Computed values

threefold-coordinated Ge with two O and one Ge neighbours and an unpaired dangling bond, near the GeO₂/Ge(001) interface (model 2), 1.1 Å into the amorphous GeO2 from interface 1, total charge 0, reaction: Ge-H + H′2 → Ge-H′ + HH′ / r2SCAN + harmonic transition-state theory (remark: one path at one site in one model; only H's modes are counted; no tunnelling; not checked against measurements) / deuterium kinetic isotope effect (kH/kD) on the forward rate constant at 125 °C 2.6 / deuterium kinetic isotope effect (kH/kD) on the forward rate constant at 400 °C 2.3 / hydrogen/deuterium rate ratio of the back reaction at 125 °C 3.1 / hydrogen/deuterium rate ratio of the back reaction at 400 °C 2.4